DFT results

Within DFT (PBEsol), Zr_{Hf} in Hf6NO [P-31c] (dopant: Zr, 2.78%) is found to have an electronic DOS in a window of about ±0.4 eV centered on the Fermi energy of 0.551 states/eV per atom. A (11-20)-oriented surface of LaCaAsSe [R3m] (12.8 Å thick film) was studied in r2SCAN meta-GGA, where its electron affinity χ equals 2.94 eV. Within DFT (PBEsol), Fe_{i}^{0} in Fe2BaC2 [I4/mmm] (pure-element reservoirs, 25-atom supercell) is found to have a defect formation energy of 2.27 eV. A (100) film of Hf3Si (about 11 Å thick, with Zr for the outermost Hf) was studied in DFT (PBEsol), where its average nearest-neighbor distance ⟨dNN⟩ equals 2.694 angstrom, its distance between the outermost atomic planes equals 10.03 angstrom and its distance from a substituted site to the nearest host atom in the film equals 2.677 angstrom. Cl substituting for O (site 3 of 4) in SnGe3O8 [P2/m] (1 in 32) was studied in HSE06 hybrid DFT (remark: doubtful: it includes the strain energy of another functional's geometry), where its substitutional energy equals 5.26 eV. As_{P} (4-fold site) in CaBe2Ge2-type Co2ThP2 (1 in every 12 substituted) was studied in SevenNet-0 (machine-learned potential), where its substitutional energy equals 0.69 eV. Within HLE16, Cl_{Se} in Zn2Mg2SeTe3 [Pm] (1 in every 4 substituted) is found to have a theoretical largest energy gap near the Fermi level of 2.048 eV and a theoretical HOMO-LUMO gap of 0.000 eV. As_{Sb} in AlIn3P3Sb [Cm] (1 in every 4 substituted) was studied in DD-RSH-CAM, where its theoretical largest energy gap near the Fermi level equals 1.160 eV and its theoretical HOMO-LUMO gap equals 1.160 eV. Within v2-sregTM, Cr3W5N8 [P3m1] is found to have an electronic DOS in a window of about ±0.4 eV centered on the Fermi energy of 0.444 states/eV per atom, a spin polarization near EF of 18.67 % and a largest single-site spin moment (m_max) of 1.900 μ_B. Within DFT (PBEsol), the (010) surface of MgCd4Se5 [Cm] (4.3 Å film) is found to have a theoretical band gap Eg of 2.09 eV. Mg4SiGe [P4/mmm] was studied in revTPSS, where its theoretical band gap Eg equals 0.00 eV. CsAgS3 [C2/c] was studied in DFT (PBEsol), where its hole effective mass mh* harmonically averaged over directions equals 1.304 m0, its Hill-averaged shear modulus GH equals 7.26 GPa, its Hill Young's modulus EH equals 19.03 GPa, its Poisson's ratio (Voigt–Reuss–Hill average) equals 0.310 and its polycrystalline longitudinal sound velocity equals 2.515 km s⁻¹.